First-principles data

Mg2RhAl2In [C2/m, no. 12] by DFT (LDA) (remark: doubtful: it includes the strain energy of another functional's geometry) => Mg2RhAl3–Mg2RhIn3 mixing energy (R-3m endmembers as reference) 17.02 meV per atom